Calculations on an isolated pair of neutral Cd and La atoms (lowest electronic state found) with scalar-relativistic r2SCAN yield an E(HOMO) at a distance of 0.8 Å of -3.41 eV, an E(HOMO) at a distance of 0.9 Å of -2.75 eV, an E(HOMO) at a distance of 1 Å of -2.61 eV, an E(HOMO) at a distance of 1.1 Å of -2.68 eV, an E(HOMO) at a distance of 1.2 Å of -2.85 eV and an E(HOMO) at a distance of 1.3 Å of -2.92 eV.